Calculated properties

[CHGNet 0.3.0 (machine-learned potential)] rhombohedral nickel subselenide in R32: lowest optical phonon at the zone centre (negative if imaginary) = 95.04 cm⁻¹
[DFT-PBE] rhombohedral ClO3Rb in R3m: static permittivity = 5.6